Computed values

Calculations on the band of the skeletal bend at C bonded to three C and N (mixed with the skeletal bend at Mo bonded to three N and O; rock of CH3 bonded to C; the 3rd highest in wavenumber of 3 such; 4 modes per cell) at the reacting site after the step O-H* + Mo(NtBu)2(NMe2)2 → O-Mo(NtBu)2(NMe2)* + HNMe2 on α-cristobalite SiO2(101) slab bearing 4.9 single silanols (≡Si-OH) per square nanometer of surface (lateral cell size 1.6 nm²) with r2SCAN+rVV10 (remark: such values missed their lab check in r2SCAN+rVV10; the product may have lower forms; less sure, as it couples to atoms that were held) yield a harmonic wavenumber of the band's lowest mode of 359 cm-1, a harmonic wavenumber of the band's highest mode of 382 cm-1, a harmonic wavenumber (as seen by a field normal to the surface) of 378 cm-1 and a harmonic wavenumber (as seen by a field parallel to the surface) of 373 cm-1.
With r2SCAN+rVV10, we obtain for the band of the bend of GeH bonded to three Ge (8 modes per cell) on Ge(100)-(2×1) with 0.5 ML OH and 0.5 ML H (one of each on every dimer, OH all on one side of the row) (lateral cell size 1.3 nm²) a harmonic wavenumber of the band's lowest mode of 528 cm-1 and a harmonic wavenumber of the band's highest mode of 561 cm-1.
With r2SCAN+rVV10, we obtain for the band of the bend of SiH bonded to three Si (2 modes per cell) at the reacting site after the step Si2H6(g) → Si2H5* + H* (at two bonded surface atoms (bare Si and bare Si)) on H/Si(110) (H-capped everywhere but the reacting site) (lateral cell size 1.3 nm²) (remark: the product may have lower forms) a harmonic wavenumber of the band's lowest mode of 626 cm-1 and a harmonic wavenumber of the band's highest mode of 639 cm-1.
With r2SCAN+rVV10, we obtain for the band of the antisymmetric deformation of CH3 bonded to N (12 modes per cell) at the reacting site after the step N-H* + Hf(NMe2)4 → N-Hf(NMe2)3* + HNMe2 on β-Si3N4(0001) (NH2: 6.0 nm⁻², NH: 6.0 nm⁻²) (lateral cell size 1.5 nm²) (remark: such values missed their lab check in r2SCAN+rVV10; the product may have lower forms) a harmonic wavenumber of the band's lowest mode of 1453 cm-1, a harmonic wavenumber of the band's highest mode of 1502 cm-1, a harmonic wavenumber (as seen by a field normal to the surface) of 1489 cm-1 and a harmonic wavenumber (as seen by a field parallel to the surface) of 1475 cm-1.